formula  case  theory  length of the shortest adsorbate-to-surface N-Ir bond [Å]
NH2 on a (2×2)-O overlayer at fcc hollows on Ir(111), θ_O = 1/4 ML  coverage 0.98 per nm², intact  rev-vdW-DF2  2.06